Task: estimate the OFR2 result for scheelite-type HfSiO4 [I41/a] (+1.2% biaxial strain in the (110) plane).
Answer: strain energy 3.588 meV atom⁻¹ and avg. in-plane stress (+ = tension) 5.259 GPa